DFT results

According to rev-vdW-DF2, HfZrS2Se2 [P2/m] has a Voigt–Reuss–Hill shear modulus of 25.26 GPa, a VRH Young's modulus of 61.33 GPa and a polycrystalline Poisson's ratio ν (Hill average) of 0.214. According to MACE-MPA-0 (machine-learned potential), LuOF [R-3m] (on the lattice of DyOF) has a Voigt–Reuss–Hill shear modulus of 48.99 GPa, a VRH Young's modulus of 124.0 GPa, a second-order elastic constant C11 of 186.2 GPa, a second-order elastic constant C12 of 65.24 GPa, a second-order elastic constant C13 of 65.36 GPa and a second-order elastic constant C33 of 87.41 GPa. At the PET-OMat-S (machine-learned potential) level, Co2Cu3Ni3 [Pm] shows a Voigt–Reuss–Hill shear modulus of 73.89 GPa, a VRH Young's modulus of 194.8 GPa, a polycrystalline Poisson's ratio ν (Hill average) of 0.319, a polycrystalline P-wave velocity of 5.544 km s⁻¹, a transverse elastic wave velocity in the polycrystal of 2.861 km s⁻¹ and a Debye temperature from elastic constants of 427.0 K. At the PET-MAD-S 1.6 (machine-learned potential) level, InAl3BSb5 [R3m] shows a Voigt–Reuss–Hill shear modulus of 28.76 GPa, a VRH Young's modulus of 73.13 GPa, a second-order elastic constant C11 of 91.02 GPa, a second-order elastic constant C12 of 31.87 GPa, a second-order elastic constant C13 of 29.56 GPa and a second-order elastic constant C33 of 117.7 GPa. According to SevenNet-0 (machine-learned potential), YIrAl6 [P4/mmm] has a Voigt–Reuss–Hill shear modulus of 22.14 GPa, a VRH Young's modulus of 61.57 GPa, a second-order elastic constant C11 of 127.5 GPa, a second-order elastic constant C12 of 68.62 GPa, a second-order elastic constant C13 of 82.85 GPa and a second-order elastic constant C33 of 122.3 GPa. At the SevenNet-l3i5 (machine-learned potential) level, SrSi4O9 [P-6c2] shows a Voigt–Reuss–Hill shear modulus of 70.27 GPa, a VRH Young's modulus of 179.5 GPa, a second-order elastic constant C11 of 211.0 GPa, a second-order elastic constant C12 of 69.86 GPa, a second-order elastic constant C13 of 91.39 GPa and a second-order elastic constant C33 of 304.8 GPa. According to PBEsol, Cs2PtBr6 [Fm-3m] (on the lattice of Cs2NpBr6) has a Voigt–Reuss–Hill shear modulus of 3.97 GPa, a VRH Young's modulus of 9.47 GPa, a second-order elastic constant C11 of 9.98 GPa, a second-order elastic constant C12 of 2.73 GPa and a second-order elastic constant C44 of 4.21 GPa. According to SevenNet-0 (machine-learned potential), CaPdPO6 [P312] (lattice parameters set to BaPdPO6 values) has a Voigt–Reuss–Hill shear modulus of 19.78 GPa, a VRH Young's modulus of 52.64 GPa, a second-order elastic constant C11 of 149.4 GPa, a second-order elastic constant C12 of 74.52 GPa, a second-order elastic constant C13 of -0.78 GPa and a second-order elastic constant C33 of 77.99 GPa. According to MACE-MPA-0 (machine-learned potential), CdSnSi2O7 [C2] has a Voigt–Reuss–Hill shear modulus of 60.35 GPa, a VRH Young's modulus of 159.1 GPa, a polycrystalline Poisson's ratio ν (Hill average) of 0.318, a polycrystalline P-wave velocity of 6.816 km s⁻¹, a transverse elastic wave velocity in the polycrystal of 3.519 km s⁻¹ and a Debye temperature from elastic constants of 507.2 K. At the EAM (force field) level, CoAu3 [Pm-3m] (remark: not the ground state) shows a Voigt–Reuss–Hill shear modulus of 42.45 GPa, a VRH Young's modulus of 118.1 GPa, a second-order elastic constant C11 of 212.4 GPa, a second-order elastic constant C12 of 163.5 GPa, a second-order elastic constant C44 of 61.41 GPa and a polycrystalline Poisson's ratio ν (Hill average) of 0.391. At the MACE-MPA-0 (machine-learned potential) level, Ca2LiIn3Al4 [P-4m2] shows a Voigt–Reuss–Hill shear modulus of 13.72 GPa, a VRH Young's modulus of 37.14 GPa, a second-order elastic constant C11 of 60.41 GPa, a second-order elastic constant C12 of 29.19 GPa, a second-order elastic constant C13 of 31.35 GPa and a second-order elastic constant C33 of 78.90 GPa. At the PET-OMat-S (machine-learned potential) level, Yb2FeH6 [Fm-3m] shows a Voigt–Reuss–Hill shear modulus of 40.17 GPa, a VRH Young's modulus of 105.8 GPa, a second-order elastic constant C11 of 170.9 GPa, a second-order elastic constant C12 of 59.30 GPa, a second-order elastic constant C44 of 32.16 GPa and a polycrystalline Poisson's ratio ν (Hill average) of 0.317.